PBEsol Born charges gives the cell's unreacted Si-H bonds (14, held in place) around the step Cl* + H* → HCl(g) (with one atom from each of two neighbouring top atoms that aren't dimerised (GeH-Cl and GeH-H); each site atom also has an outer H) on Si (001) (2×1 phase, H-capped elsewhere) (slab model with a cell area of 2.4 nm²) (remark: not checked against measurements; rough, from few k-points) a total IR intensity of their stretching modes before the reaction step (electric field normal to the surface) of 160 km/mol.